monoclinic RuGaO4 in P2_1/c, inner-shell 1s electrons of O atoms, reference: IrO2, in space group 136 by r2SCAN meta-GGA -> BE relative to the VBM 528.49 eV, chemical shift of the core level -1.51 eV, final-state part of the XPS binding energy shift 0.50 eV
Te(10-10) (P3_121) on FeGa3(101) (P4_2/mnm) by r2SCAN+rVV10 -> W_sep 1.50 J m-2, interfacial dipole energy 0.19 eV
EuSc2Se4 in Pnma by r2SCAN shifted to the HSE06 gap -> threshold energy for direct absorption of 10 per micrometer 1.88 eV
tetragonal MnCrV2 in P4/mmm by r2SCAN with spin–orbit coupling -> Cr orbital moment for magnetization along the c axis -0.006 μB, Mn orbital moment for magnetization along the c axis 0.012 μB, Cr orbital moment for magnetization along the a axis -0.006 μB, Mn orbital moment for magnetization along the a axis 0.011 μB